When Gd2SiO5 (space group C2/c) is calculated with r2SCAN, the density is 6.32 g/cm³, the energy above competing phases is -40 meV/atom and the cohesive energy is 6.94 eV/atom. Experiment gives Gd2SiO5 (P21/c) a density of 6.71 g/cm³ (Ce-activated scintillator).

We ran phonons at Γ and the response to a field (r²SCAN+rVV10) on Cu2CdGeTeS3 (space group Cm, monoclinic) and found that its static permittivity, as AMSET was given it is 12.2 and its polar phonon's effective energy is 27 meV.

We ran HSE06 on KAlSi3O8 (space group P-1) and found that its volume is 14.1 Å³ per atom.

When KTbO2 (space group P6_3/mmc, hexagonal) is calculated with HSE06 (remark: 4f levels left out), the calculated least direct gap is 5.69 eV and the calculated band gap with spin-orbit coupling is 5.55 eV.